First-principles data

crystal, symmetry, system, functional, theoretical energy band gap [eV]
orthorhombic Sr₃BrCl₅, Amm2, on the lattice of Ba3BrCl5, hybrid DFT (HSE06), 5.88
orthorhombic MgZn₂S₂Te, Imm2, -, DFT (r2SCAN), 1.65